Simulation summary

Ca2MgGa7 (space group P-4m2); r²SCAN; density 4.874 g/cm³; mean distance to the nearest neighbour 2.682 Å; lattice constant a 4.288 Å; lattice constant c 10.98 Å; mean distance from Ca to its 16 nearest neighbours 3.377 Å
Ir2CoMo (space group P4/mmm); r²SCAN; density 16.61 g/cm³; mean distance to the nearest neighbour 2.662 Å; lattice constant a 3.805 Å; lattice constant c 3.724 Å; mean distance from Co to its 12 nearest neighbours 2.672 Å